When hexagonal Ti4AuSnC2 (P-6m2) is calculated with PBEsol (remark: doubtful), the electron-phonon coupling constant λ is 0.636. When BaPt2In2 (I4/mmm) is calculated with PBEsol, the volume is 23.6 Å³/atom.